ZnMn₂C [R3̄m]
functional: r²SCAN
elastic tensor component C12: 30.7 GPa

Bi2MnTe4 [R-3m], neutral Bi vacancy, Bi-rich
functional: r2SCAN+rVV10
remark: ends as Mn on Bi's site, 4.5 Å from a vacancy of Mn
defect formation enthalpy ΔH_f: 1.5 eV